In4P3As in I-42m, tetragonal, neutral missing arsenic atom (VAs), 32 atoms per supercell; r2SCAN; average displacement of first-nearest-neighbor atoms away from the defect site -0.221 angstrom; largest displacement of a host atom 0.229 angstrom